Simulation summary

tetragonal AgGaSe2(110) with a tetragonal AgInS2(110) overlayer, coincidence cell 3 by r2SCAN+rVV10 -> work of separation 0.51 J/m², shortest distance across 2.35 Å, interface dipole -0.09 eV
NbZn3/SiGe(110) metal-semiconductor junction by r²SCAN -> interface energy 0.79 J/m²
orthorhombic PtO2(010) with a tetragonal MnIr(112) overlayer by r2SCAN+rVV10 -> shortest distance across 1.86 Å, interface dipole -3.20 eV
bcc Mo(110) with a cubic MgAl2O4(110) overlayer by r2SCAN+rVV10 (remark: this method missed its lab check) -> static permittivity of the film along the normal 7.92
CuAu(101)/rutile-type ZnF2(110) interface by r2SCAN+rVV10 -> spacing 2.04 Å
Pb3Nb on amorphous ZrO2 by r²SCAN (remark: a learned potential made the glass; this method failed a lab check: effective work function on HfO₂) -> effective work function 4.170 eV
Sn0.9Si0.1O2/InGaAs2 heterojunction by r²SCAN (remark: a learned potential made the glass; this method failed its lab check) -> insulator density 5.418 g/cm³, insulator's optical permittivity 3.654
InSe(0001) (P63/mmc) with a cubic K2SiF6(111) overlayer by r2SCAN+rVV10 -> work of separation 0.18 J/m², shortest distance across 3.25 Å, interface dipole -0.33 eV
Cmcm NiB(110) on R-3m KHoS2(10-14) by r2SCAN+rVV10 (remark: this method failed a lab check: work of separation) -> work of separation 1.72 J/m²
orthorhombic AlGaN2(100) [wurtzite (11-20)] deposited on monoclinic TiS3(001) by r2SCAN+rVV10 with HSE06 band edges -> valence offset (film less substrate) -0.37 eV, conduction offset (film less substrate) 2.93 eV
cubic Mg2Ge(110) deposited on tetragonal ZnGeP2(110) by r2SCAN+rVV10 with HSE06 band edges -> valence offset (film less substrate) 0.76 eV, conduction offset (film less substrate) -0.69 eV
I-42d ZnGeAs2(101) on I-42d CuInSe2(101), fit 2 by r2SCAN+rVV10 (remark: this method missed its lab check) -> valence offset (film less substrate) 0.11 eV, conduction offset (film less substrate) 0.69 eV
C2/m NbSb2(20-1) on F-43m GaSb(110) by r2SCAN+rVV10 (remark: this method failed a lab check: work of separation) -> work of separation 0.75 J/m²
bcc Mo(110)/tetragonal BaTiO3(100) by r2SCAN+rVV10 with HSE06 band edges (remark: this method failed a lab check: a barrier's change between two metals on one substrate) -> electron barrier 0.20 eV, hole barrier 3.08 eV
Sm0.6Y0.4O1.5/GaN heterojunction by r2SCAN with hybrid band edges (remark: a learned potential made the glass; 4f levels left out) -> hole barrier 0.837 eV
Ta0.7Si0.3O2.35/4H-SiC heterojunction by r2SCAN with hybrid band edges (remark: a learned potential made the glass; this method failed a lab check: barrier for electrons) -> electron barrier 0.565 eV
Pt(111)/BN(110) (zinc blende type) interface by r2SCAN+rVV10 with HSE06 band edges -> electron barrier 3.05 eV
Pt3Sn(111) on CaCO3(10−14) (calcite structure) by r2SCAN+rVV10 -> spacing 2.46 Å
monolayer WS2 on Zn(0001) by r2SCAN+rVV10 -> unrelaxed work of separation 0.405 J/m², spacing 3.241 Å, work function of the contact 4.362 eV, change of vacuum level on adding the sheet 0.107 eV
Pt(111)/B-type pentoxide-type Ta2O5(110) interface by r2SCAN+rVV10 with HSE06 band edges -> electron barrier 2.57 eV; vs experiment: Pt on Ta2O5: Schottky barrier for electrons 0.7 eV (film, in Pt/Ta2O5/HfO2-x/Ti memristor stack)
TaRu/AlGaN2(000-1) metal-semiconductor junction by r2SCAN with HSE06 band edges (remark: this method failed its lab check) -> electron barrier 1.49 eV, hole barrier 2.70 eV
tetragonal MgF2(110) deposited on cubic LaAlO3(110) by r2SCAN+rVV10 with HSE06 band edges -> valence offset (film less substrate) -3.05 eV, conduction offset (film less substrate) 1.72 eV
P-31m Ta2N(11-2-1) on I-42d AgAlTe2(110) by r2SCAN+rVV10 -> shortest distance across 2.66 Å, interface dipole 0.13 eV
Tl/Si(100) metal-semiconductor junction by r2SCAN with HSE06 band edges -> electron barrier 0.66 eV, hole barrier 0.46 eV